First-principles data

* ZnHg₂PbTe₂S₂ (Pmm2): rVV10 (remark: doubtful: the cell and its end members may not have kept one structure) mixing energy relative to PbHg₂ZnTe₄ and PbHg₂ZnS₄ in the Pmm2 structure 57.11 meV per atom